crystal & space group & functional & calculated largest eigenvalue gap in the neighborhood of the Fermi level [eV] & calculated energy of the lowest unoccupied state relative to the highest occupied state [eV] \\
\hline
orthorhombic CsNa$_{2}$H$_{3}$ & Immm & hybrid DFT (HSE06) & 3.880 & 3.880 \\